Q: What does r²SCAN+rVV10 give for the band of the rock of CH2 bonded to two C (mixed with the rock of CH3 bonded to C; one mode per cell) at the reacting site before the step O-Ru(EtCp)* + N2H4 → O-Ru(NHNH2)* + EtCpH (earlier: Ru(EtCp)(dmpd) binds at O-H and loses dmpd as Hdmpd; dmpd = 2,4-dimethylpentadienyl) on alpha-cristobalite SiO2 (101) surface carrying 4.9 × 10¹⁴ single silanols/cm² (1.6 nm² surface cell) (remark: not checked against measurements)?
A: The surface-normal component of the infrared intensity per cell is 2.0 km/mol.